{"compound": "Ga4Al4Zr32CN24", "space_group": "P-6m2", "system": "no spin", "method": "r2SCAN", "formation energy [eV/atom]": -1.55}
{"compound": "ScNbN2", "space_group": "P4/mmm", "method": "r²SCAN+rVV10", "formation energy [eV/atom]": -1.78}
{"compound": "Ag2MgGeS4", "space_group": "I-4", "method": "HSE06", "formation energy [eV/atom]": -0.65}
{"compound": "HfTi4N4", "space_group": "C2/m", "method": "r²SCAN+rVV10", "formation energy [eV/atom]": -1.83}